DFT results

- a free-standing (001) film of 8 cation layers cut from monoclinic (P21/c) Hf0.5Zr0.5O2, Hf and Zr in alternate planes, with 2 × (O replaced by 2 F) on each face per 27 Å² cell: r2SCAN+rVV10 (remark: not checked against measurements) mean bond length of F bound to 1 cation (at the face with the lower vacuum level) 1.89 Å, mean Bader charge of F bound to 1 cation (at the face with the lower vacuum level) -0.66 e, mean d(M–F_2c) on the lower-E_vac face 2.09 angstrom, mean Bader (AIM) charge per F atom bonded to 2 cations at the face whose vacuum level lies lower -0.74 e, mean d(M–O_3c) on the lower-E_vac face 2.09 angstrom, mean Bader (AIM) charge per O atom bonded to 3 cations at the face whose vacuum level lies lower -1.30 e
- a free-standing (100) film of 8 cation layers cut from tetragonal (P42/nmc) HfO2, indexed on a 3.6 × 3.6 × 5.2 Å cell, with 1 × (O replaced by 2 F) on each face per 37 Å² cell: r2SCAN+rVV10 (remark: not checked against measurements; it may have no barrier to the lower form; only metastable) mean bond length of F bound to 1 cation (at the face with the higher vacuum level) 1.90 Å, mean Bader charge of F bound to 1 cation (at the face with the higher vacuum level) -0.69 e, average bond length of 3-fold coordinated O at the surface with the higher vacuum level 2.08 angstrom, mean Bader charge on O atoms coordinated to 3 cations on the higher-vacuum-level face -1.30 e